First-principles data

When a vacancy of Te next to a vacancy of Te in ZnTe in F-43m (in its lowest form at each charge) is calculated with DD-r2SCAN (remark: not checked against measurements), the relaxation volume of the defect with charge 0 is -23.8 Å3, the lowest (most negative or least positive) strain derivative of the formation energy among defect orientations, (001) biaxial tension, q = 0 is 41 meV/%, the (dE_f/dε_∥)_max over orientations, (001) biaxial strain, tension positive, q = 0 is 125 meV/%, the rate of change of the formation energy with uniaxial-stress tensile strain along [110], q = 0, lowest value over orientations is 8 meV/% and the strain derivative of the defect formation energy for uniaxial stress along [110] (tensile strain positive), charge state 0, maximum over defect orientations is 88 meV/%.
We ran DFT-LDA on lithium and vanadium co-doped AlN, rocksalt phase, at 8.33% and 8.33% of the cation sites, respectively (fully relaxed, single Al40Li4V4N48 SQS) (remark: not checked against measurements) and found that its a-axis length is 4.024 Å.
We ran transition-state theory on r2SCAN+rVV10 on the Cu monomer on Al(111) with a quarter of the first-layer atoms replaced by Zr (remark: not checked against measurements; the adatom is metastable, as it's lower once it enters or rearranges the surface; the added element's arrangement is assumed; only a scale, as the barrier is under 3 kT) and found that its surface-diffusion hop rate per path, lowest-barrier direction, 400 °C is 2.7e+11 s⁻¹.
We ran LDA on r2SCAN+rVV10 geometries on a free-standing (0001) film of 7 cation layers cut from wurtzite (P63mc) ZnO (2×2 cell, with 2 × (OH⁻ added on the positive face and H⁺ added on the negative face) per 36 Å² cell) (remark: not checked against measurements) and found that its specific surface energy (mean of both faces, relative to the crystal and free H2O at 0 K) is 0.49 J/m², its energy relative to bulk wurtzite (P63mc) and isolated H2O at 0 K is 79.3 meV per cation and its adsorption energy ΔE_ads of H2O on the bare slab, normalized per pair of surface charges added (negative if stabilizing) is -2.910 eV.
We ran r2SCAN with HSE06 band edges on a barium-on-niobium substitution in B-Nb2O5 in C2/c (at the chemical-potential limit giving the lowest formation energy, Δμ(Ba) = -6.75 eV, Δμ(Nb) = -7.36 eV (elemental references)) (remark: not converged with the cell's size; not checked against measurements) and found that its ΔEf(q = +3) with the Fermi energy at the VBM is 1.85 eV, its ΔEf(q = +2) with the Fermi energy at the VBM is 3.67 eV, its ΔEf(q = +1) with the Fermi energy at the VBM is 4.48 eV, its ΔEf(q = 0) with the Fermi energy at the VBM is 5.88 eV, its ΔEf(q = -1) with the Fermi energy at the VBM is 7.68 eV and its ΔEf(q = -2) with the Fermi energy at the VBM is 10.33 eV.
We ran rev-vdW-DF2 on an ordered monolayer of the phosphonic acid C10H6F17O3P (R-PO(OH)2 → RPO3H* + ½ H2, R = 1H,1H,2H,2H-perfluorodecyl) on Cu(110) (clean surface) (surface density 3.72 molecules per nm², 2 in each cell) (remark: not checked against measurements; a thicker slab binds a little more weakly) and found that its average reaction energy per adsorbate (uncoated surface and gas as reference, negative = favourable) is -2.59 eV and its reaction energy per unit area relative to the uncoated surface and gas-phase molecules (negative = favorable) is -9.6 eV/nm².
We ran harmonic transition-state theory on optB88-vdW//rev-vdW-DF2 on NH3(ads) → NH2(ads) + H(ads) on Ru(10-15) at a PhEt precoverage of 1.8 nm⁻² (1.69 nm² cell, PhEt: ethylbenzene) (remark: the same calculation in rev-vdW-DF2 missed its lab check on clean surfaces' barriers; any barrier to entering the layer is left out) and found that its log10 of the probability of reaction per impinging gas molecule at 300 °C, provided the layer does not block it is -2.0.
We ran r2SCAN+rVV10 on the band of the O-H stretch of weakly hydrogen-bonded OH bonded to Si (the higher in wavenumber of 2 such; 2 modes per cell) at the reacting site before the step O-H* + RuCp2 → O-Ru(C5H5)* + CpH on α-cristobalite SiO2(101) with a single-silanol density of 4.9 nm⁻² (simulation cell of 1.6 nm²) (remark: such values missed their lab check in r2SCAN+rVV10; rough for a hydrogen-bonded group) and found that its Morse-estimated fundamental ν01 is 3582 cm⁻¹.
We ran rev-vdW-DF2 on the band of the O-H stretch of OH bonded to two Al (the higher in wavenumber of 2 such; 3 modes per cell) at the reacting site before the step Ru(chd)(CO)3 → Ru(chd)(CO)2* + CO (chd = 1,3-cyclohexadiene) on surface-hydroxylated α-Al2O3(0001) with bridge-bonded OH at an areal density of 15.3 nm⁻² (simulation cell of 1.4 nm²) and found that its average length of the stretching bonds is 0.968 Å.
When Cr on Nb's site in NbB2 in P6/mmm is calculated with RPBE on r2SCAN geometries (remark: not checked against measurements), the solution energy of Cr relative to bulk Cr and bulk Nb is 1.28 eV.
When an O atom (bonded to 1 Ga and 2 Zn at 1.84 to 2.03 Å) in gallium zinc oxide (amorphous, 1 Ga per 2 Zn) (melt-quench model no. 6, without defects) is calculated with DFT (r2SCAN) (remark: such values missed their lab check; a learned potential made the glass), the nuclear quadrupole coupling constant C_Q of ¹⁷O is 3.97 MHz and the quadrupolar asymmetry is 0.70.
We ran r2SCAN with a full core hole on an O atom (neighbours Ga at 1.78 Å (which has 4 O), Ga at 1.83 Å (5 O)) in amorphous Ga2O3 (a-Ga2O3) (undefected host, quenched structure no. 7, broadening width 1 eV, energies corrected to reproduce the experimental peak in ZnO) (remark: such values missed their lab check; a learned potential made the glass) and found that its O K-edge absorption onset at a cross section of 0.25 Mb is 532.07 eV, its E_centroid (O K-edge XAS, 528–548 eV) is 538.25 eV, its photon energy of the 1st of 3 absorption maxima at the oxygen K edge is 534.6 eV, its O K-edge absorption peak energy (2nd of 3 peaks) is 536.6 eV and its energy position of peak 3 of 3 in the O K-edge absorption spectrum is 540.7 eV.